1. Fe2Co2Al intermetallic (R-3m): DFT (r2SCAN) ρλ along the worst axis 11.5 ×10⁻¹⁶ Ω m², degree of transport spin polarisation 75 %